[scalar-relativistic ωB97M-V] an isolated pair of neutral Mn and Zr atoms, lowest electronic state found, classical scattering by the repulsive part of the potential, by centre-of-mass energy (remark: not checked against measurements): diffusion cross section at 100 eV = 3.54 Å², diffusion cross section at 300 eV = 2.32 Å², diffusion cross section at 1000 eV = 1.34 Å², diffusion cross section at 3000 eV = 0.686 Å²
[scalar-relativistic ωB97M-V] free pair of neutral lithium and iron atoms, lowest electronic state found, classical scattering by the repulsive part of the potential, by centre-of-mass energy (remark: not checked against measurements): diffusion cross section at 100 eV = 1.45 Å², diffusion cross section at 300 eV = 0.730 Å², diffusion cross section at 1000 eV = 0.298 Å², diffusion cross section at 3000 eV = 0.113 Å²
[scalar-relativistic CCSD(T)] free pair of neutral molybdenum and xenon atoms, lowest electronic state found, classical scattering by the repulsive part of the potential, by centre-of-mass energy (remark: not checked against measurements; less sure, as one determinant describes the pair poorly): diffusion cross section at 100 eV = 5.80 Å², diffusion cross section at 300 eV = 3.63 Å², diffusion cross section at 1000 eV = 1.96 Å², diffusion cross section at 3000 eV = 1.06 Å²
[scalar-relativistic CCSD(T)] system of two uncharged Cr atoms in free space, lowest electronic state found, classical scattering by the repulsive part of the potential, by centre-of-mass energy (remark: not checked against measurements; less sure, as one determinant describes the pair poorly): diffusion cross section at 100 eV = 2.74 Å², diffusion cross section at 300 eV = 1.75 Å², diffusion cross section at 1000 eV = 0.987 Å², diffusion cross section at 3000 eV = 0.500 Å²
[scalar-relativistic PBE0] free pair of neutral selenium and cadmium atoms, lowest electronic state found, classical scattering by the repulsive part of the potential, by centre-of-mass energy (remark: not checked against measurements): diffusion cross section at 100 eV = 4.57 Å², diffusion cross section at 300 eV = 2.96 Å², diffusion cross section at 1000 eV = 1.67 Å², diffusion cross section at 3000 eV = 0.869 Å²
[scalar-relativistic r2SCAN] free pair of neutral selenium and tellurium atoms, lowest electronic state found, classical scattering by the repulsive part of the potential, by centre-of-mass energy (remark: not checked against measurements): diffusion cross section at 100 eV = 5.03 Å², diffusion cross section at 300 eV = 3.15 Å², diffusion cross section at 1000 eV = 1.75 Å², diffusion cross section at 3000 eV = 0.914 Å²
[scalar-relativistic MP2] free pair of neutral aluminum and bromine atoms, lowest electronic state found, classical scattering by the repulsive part of the potential, by centre-of-mass energy (remark: not checked against measurements): diffusion cross section at 100 eV = 3.50 Å², diffusion cross section at 300 eV = 1.96 Å², diffusion cross section at 1000 eV = 0.977 Å², diffusion cross section at 3000 eV = 0.446 Å²
[scalar-relativistic r2SCAN] an isolated pair of neutral Os and Au atoms, lowest electronic state found, classical scattering by the repulsive part of the potential, by centre-of-mass energy (remark: not checked against measurements): diffusion cross section at 100 eV = 5.55 Å², diffusion cross section at 300 eV = 3.73 Å², diffusion cross section at 1000 eV = 2.26 Å², diffusion cross section at 3000 eV = 1.33 Å²
[scalar-relativistic PBE0] free pair of neutral neon and krypton atoms, lowest electronic state found, classical scattering by the repulsive part of the potential, by centre-of-mass energy (remark: the same calculation in r2SCAN missed its lab check on noble gases' repulsion below 80 eV): diffusion cross section at 100 eV = 3.05 Å², diffusion cross section at 300 eV = 1.74 Å², diffusion cross section at 1000 eV = 0.851 Å², diffusion cross section at 3000 eV = 0.382 Å²
[scalar-relativistic ωB97M-V] free pair of neutral platinum and lead atoms, lowest electronic state found, classical scattering by the repulsive part of the potential, by centre-of-mass energy (remark: not checked against measurements): diffusion cross section at 100 eV = 6.12 Å², diffusion cross section at 300 eV = 4.09 Å², diffusion cross section at 1000 eV = 2.41 Å², diffusion cross section at 3000 eV = 1.39 Å²
[scalar-relativistic MP2] free pair of neutral silver and gold atoms, lowest electronic state found, classical scattering by the repulsive part of the potential, by centre-of-mass energy (remark: not checked against measurements): diffusion cross section at 100 eV = 5.60 Å², diffusion cross section at 300 eV = 3.67 Å²
[scalar-relativistic CCSD(T)] free pair of neutral lanthanum and tungsten atoms, lowest electronic state found, classical scattering by the repulsive part of the potential, by centre-of-mass energy (remark: not checked against measurements; less sure, as one determinant describes the pair poorly): diffusion cross section at 300 eV = 3.72 Å², diffusion cross section at 1000 eV = 2.18 Å²
[scalar-relativistic Hartree-Fock] an isolated pair of neutral S and Lu atoms, lowest electronic state found, classical scattering by the repulsive part of the potential, by centre-of-mass energy (remark: not checked against measurements): diffusion cross section at 100 eV = 4.11 Å², diffusion cross section at 300 eV = 2.50 Å², diffusion cross section at 1000 eV = 1.30 Å², diffusion cross section at 3000 eV = 0.668 Å²
[scalar-relativistic PBE0] free pair of neutral silver and mercury atoms, lowest electronic state found, classical scattering by the repulsive part of the potential, by centre-of-mass energy (remark: not checked against measurements): diffusion cross section at 100 eV = 5.77 Å², diffusion cross section at 300 eV = 3.75 Å², diffusion cross section at 1000 eV = 2.15 Å², diffusion cross section at 3000 eV = 1.21 Å²
[scalar-relativistic ωB97M-V] free pair of neutral sulfur and yttrium atoms, lowest electronic state found, classical scattering by the repulsive part of the potential, by centre-of-mass energy (remark: not checked against measurements): diffusion cross section at 100 eV = 4.04 Å², diffusion cross section at 300 eV = 2.40 Å², diffusion cross section at 1000 eV = 1.15 Å², diffusion cross section at 3000 eV = 0.549 Å²
[scalar-relativistic LDA] an isolated pair of neutral Ga atoms, lowest electronic state found, classical scattering by the repulsive part of the potential, by centre-of-mass energy (remark: not checked against measurements): diffusion cross section at 100 eV = 3.62 Å², diffusion cross section at 300 eV = 2.32 Å², diffusion cross section at 1000 eV = 1.27 Å², diffusion cross section at 3000 eV = 0.644 Å²
[scalar-relativistic Hartree-Fock] free pair of neutral germanium and tin atoms, lowest electronic state found, classical scattering by the repulsive part of the potential, by centre-of-mass energy (remark: not checked against measurements): diffusion cross section at 100 eV = 4.56 Å², diffusion cross section at 300 eV = 2.93 Å², diffusion cross section at 1000 eV = 1.64 Å², diffusion cross section at 3000 eV = 0.857 Å²
[scalar-relativistic MP2] free pair of neutral phosphorus and manganese atoms, lowest electronic state found, classical scattering by the repulsive part of the potential, by centre-of-mass energy (remark: not checked against measurements): diffusion cross section at 100 eV = 2.91 Å², diffusion cross section at 300 eV = 1.79 Å², diffusion cross section at 1000 eV = 0.870 Å², diffusion cross section at 3000 eV = 0.395 Å²
[scalar-relativistic CCSD(T)] system of two uncharged B atoms in free space, lowest electronic state found, classical scattering by the repulsive part of the potential, by centre-of-mass energy (remark: not checked against measurements): diffusion cross section at 100 eV = 0.972 Å², diffusion cross section at 300 eV = 0.405 Å², diffusion cross section at 1000 eV = 0.136 Å², diffusion cross section at 3000 eV = 0.0385 Å²
[scalar-relativistic PBE0] free pair of neutral sodium and nickel atoms, lowest electronic state found, classical scattering by the repulsive part of the potential, by centre-of-mass energy (remark: not checked against measurements): diffusion cross section at 100 eV = 2.67 Å², diffusion cross section at 300 eV = 1.54 Å², diffusion cross section at 1000 eV = 0.728 Å², diffusion cross section at 3000 eV = 0.337 Å²
[scalar-relativistic PBE0] an isolated pair of neutral C and Se atoms, lowest electronic state found, classical scattering by the repulsive part of the potential, by centre-of-mass energy (remark: not checked against measurements): diffusion cross section at 100 eV = 2.36 Å², diffusion cross section at 300 eV = 1.31 Å², diffusion cross section at 1000 eV = 0.593 Å², diffusion cross section at 3000 eV = 0.250 Å²
[scalar-relativistic CCSD(T)] an isolated pair of neutral O and Ti atoms, lowest electronic state found, classical scattering by the repulsive part of the potential, by centre-of-mass energy (remark: not checked against measurements): diffusion cross section at 100 eV = 1.99 Å², diffusion cross section at 300 eV = 1.20 Å², diffusion cross section at 1000 eV = 0.573 Å², diffusion cross section at 3000 eV = 0.233 Å²
[scalar-relativistic MP2] an isolated pair of neutral Li and Sb atoms, lowest electronic state found, classical scattering by the repulsive part of the potential, by centre-of-mass energy (remark: not checked against measurements): diffusion cross section at 100 eV = 2.22 Å², diffusion cross section at 300 eV = 1.18 Å², diffusion cross section at 1000 eV = 0.490 Å², diffusion cross section at 3000 eV = 0.196 Å²
[scalar-relativistic Hartree-Fock] free pair of neutral aluminum and niobium atoms, lowest electronic state found, classical scattering by the repulsive part of the potential, by centre-of-mass energy (remark: not checked against measurements): diffusion cross section at 100 eV = 3.86 Å², diffusion cross section at 300 eV = 2.21 Å², diffusion cross section at 1000 eV = 1.05 Å², diffusion cross section at 3000 eV = 0.495 Å²
[scalar-relativistic Hartree-Fock] free pair of neutral boron and hafnium atoms, lowest electronic state found, classical scattering by the repulsive part of the potential, by centre-of-mass energy (remark: not checked against measurements): diffusion cross section at 100 eV = 2.51 Å², diffusion cross section at 300 eV = 1.46 Å², diffusion cross section at 1000 eV = 0.699 Å², diffusion cross section at 3000 eV = 0.318 Å²
[scalar-relativistic PBE0] free pair of neutral fluorine and zinc atoms, lowest electronic state found, classical scattering by the repulsive part of the potential, by centre-of-mass energy (remark: not checked against measurements): diffusion cross section at 100 eV = 2.44 Å², diffusion cross section at 300 eV = 1.40 Å², diffusion cross section at 1000 eV = 0.665 Å², diffusion cross section at 3000 eV = 0.306 Å²
[scalar-relativistic MP2] free pair of neutral vanadium and niobium atoms, lowest electronic state found, classical scattering by the repulsive part of the potential, by centre-of-mass energy (remark: not checked against measurements; less sure, as one determinant describes the pair poorly; far from CCSD(T), as second order isn't enough): diffusion cross section at 300 eV = 2.34 Å², diffusion cross section at 1000 eV = 1.33 Å², diffusion cross section at 3000 eV = 0.670 Å²
[scalar-relativistic r2SCAN] free pair of neutral nickel and bismuth atoms, lowest electronic state found, classical scattering by the repulsive part of the potential, by centre-of-mass energy (remark: not checked against measurements): diffusion cross section at 100 eV = 4.70 Å², diffusion cross section at 300 eV = 3.06 Å², diffusion cross section at 1000 eV = 1.72 Å², diffusion cross section at 3000 eV = 0.953 Å²
[scalar-relativistic r2SCAN] free pair of neutral copper and krypton atoms, lowest electronic state found, classical scattering by the repulsive part of the potential, by centre-of-mass energy (remark: not checked against measurements): diffusion cross section at 100 eV = 3.77 Å², diffusion cross section at 300 eV = 2.37 Å², diffusion cross section at 1000 eV = 1.35 Å², diffusion cross section at 3000 eV = 0.693 Å²
[scalar-relativistic Hartree-Fock] an isolated pair of neutral Ge and As atoms, lowest electronic state found, classical scattering by the repulsive part of the potential, by centre-of-mass energy (remark: not checked against measurements): diffusion cross section at 100 eV = 3.85 Å², diffusion cross section at 300 eV = 2.39 Å², diffusion cross section at 1000 eV = 1.35 Å², diffusion cross section at 3000 eV = 0.696 Å²
[scalar-relativistic CCSD(T)] free pair of neutral zinc and tungsten atoms, lowest electronic state found, classical scattering by the repulsive part of the potential, by centre-of-mass energy (remark: not checked against measurements; less sure, as one determinant describes the pair poorly): diffusion cross section at 100 eV = 4.38 Å², diffusion cross section at 300 eV = 2.79 Å²
[scalar-relativistic r2SCAN] free pair of neutral scandium and mercury atoms, lowest electronic state found, classical scattering by the repulsive part of the potential, by centre-of-mass energy (remark: not checked against measurements): diffusion cross section at 100 eV = 4.62 Å², diffusion cross section at 300 eV = 2.86 Å², diffusion cross section at 1000 eV = 1.58 Å², diffusion cross section at 3000 eV = 0.838 Å²